Ti-site co-substituted BaTiO₃ perovskite (1 Ga + 1 Ta, 8-f.u. cell), lowest-energy configuration found, relaxed at zero stress, space group Cm, pseudocubic axes a ≤ b ≤ c, single domain, clamped, 0 K | DFT-LDA (remark: the same calculation in r2SCAN+rVV10 missed its lab check; the cell is polar, so this may be a frozen ferroelectric's response) | lowest principal static dielectric constant 53.3 | second-largest eigenvalue of the total (electronic + ionic) dielectric tensor 95.5 | maximum static dielectric eigenvalue ε_max 102
periodic (110) heterostructure of alternating BaTiO₃ and BaSnO₃ perovskite layers, 3 and 1 cation planes in turn, stress-free, space group Pmm2, pseudocubic axes a ≤ b, single domain at 0 K and fixed strain | r2SCAN+rVV10 with PBEsol's Born charges and ε∞ (remark: this method missed its lab check; the cell is polar, so this may be a frozen ferroelectric's response) | lowest principal static dielectric constant 21.2 | second-largest eigenvalue of the total (electronic + ionic) dielectric tensor 66.0 | maximum static dielectric eigenvalue ε_max 185